Simulation summary

Task: estimate the DFT-r2SCAN result for Ba₂NiPtO₆ (#156) (remark: doubtful: it includes the strain energy of another functional's geometry).
Answer: energy of formation -1.80 eV per atom

Q: What does DFT (LDA) give for Ba₂ScBiO₆ (#148)?
A: The calculated smallest direct gap is 2.103 eV.